First-principles data

Q: What does HSE06@PBE give for a neutral S-on-Se antisite defect (next to 3 W) in monoclinic W3MoS5Se3 [Pm] (24-atom host supercell)?
A: The calculated largest Eg near the Fermi energy is 1.458 eV and the calculated energy separation between the highest filled and lowest empty states is 1.458 eV.

Task: estimate the DFT-HSE06 result for a neutral O vacancy (site 5 of 6) in La3LuO6 [Cm] (30-atom cell).
Answer: calculated largest Eg near the Fermi energy 3.765 eV and calculated energy separation between the highest filled and lowest empty states 1.080 eV

Q: What does PBEsol0 give for corundum-type In2O3 [R-3c]?
A: The calculated largest Eg near the Fermi energy is 3.328 eV and the calculated energy separation between the highest filled and lowest empty states is 3.328 eV.
Experiment gives it a band gap of 3.0 eV (corundum type, approximate).

Q: What does DFT-HSE06 give for a neutral S vacancy defect in trigonal Cd2SSe [P3m1] (36-atom host supercell)?
A: The calculated largest Eg near the Fermi energy is 2.225 eV and the calculated energy separation between the highest filled and lowest empty states is 2.225 eV.

Task: estimate the DFT-PBEsol result for In2Ga3AlAs6 [Pm].
Answer: calculated largest Eg near the Fermi energy 0.205 eV and calculated energy separation between the highest filled and lowest empty states 0.205 eV

Task: estimate the DFT-PBE result for C substituting for Ge (site 5 of 6) in Ge3Si5 [R3m] (1 in 18).
Answer: calculated largest Eg near the Fermi energy 0.357 eV and calculated energy separation between the highest filled and lowest empty states 0.357 eV

Task: estimate the DFT-PBEsol result for Sb substituting for Ti in HfZr2TiO8 [I-4] (1 in 4).
Answer: calculated largest Eg near the Fermi energy 2.233 eV and calculated energy separation between the highest filled and lowest empty states 0.052 eV

Q: What does PBE0 give for trigonal Ge2As2Te5 [P-3m1]?
A: The calculated largest Eg near the Fermi energy is 1.214 eV and the calculated energy separation between the highest filled and lowest empty states is 1.214 eV.

Q: What does mBJ give for monoclinic BaNCSCl [P21/m]?
A: The calculated largest Eg near the Fermi energy is 4.872 eV and the calculated energy separation between the highest filled and lowest empty states is 4.872 eV.

Task: estimate the DFT-PBEsol result for N-site O (site 6 of 8) in triclinic Zn4Si3GeN8 [P1] (1-in-16 replacement).
Answer: calculated largest Eg near the Fermi energy 2.682 eV and calculated energy separation between the highest filled and lowest empty states 0.000 eV

Task: estimate the DFT-r2SCAN result for trigonal WMoTe4 [P-3m1].
Answer: calculated largest Eg near the Fermi energy 0.816 eV and calculated energy separation between the highest filled and lowest empty states 0.816 eV

Task: estimate the HSE03 result for trigonal ScGa3Al2N6 [P3m1].
Answer: calculated largest Eg near the Fermi energy 3.475 eV and calculated energy separation between the highest filled and lowest empty states 3.475 eV